Simulation summary

Rh2Pt4In7Sn (Pm, No. 6), uniaxially strained by +0.8% along [100] by HSE06 => computed E_gap 0.00 eV
Cu4CdSnS6 (P2/m) by PBEsol => computed E_gap 0.00 eV
Al3GaO4 (C2, No. 5), biaxially strained by -1% in the (001) plane by MS2 => computed E_gap 2.58 eV
MoWO6 (P4mm, No. 99), uniaxially strained by -0.8% along [110] by HSE06@PBE => computed E_gap 1.62 eV
PuRu3B2 (P6/mmm, No. 191) by r²SCAN => computed E_gap 0.00 eV
WMo3N4 (C2/m, No. 12), uniaxial strain ∥ [001]: +2%, transverse dimensions constant by r²SCAN => computed E_gap 0.00 eV
CO2-III (Cmce), +1.2% uniaxial strain along [100] by HSE06+D3 => computed E_gap 8.34 eV
rhombohedral BaTiO3 (R3m, No. 160) by r²SCAN => computed E_gap 2.87 eV [measured: BaTiO3 (tetragonal, P4mm): band gap = 3.3 eV]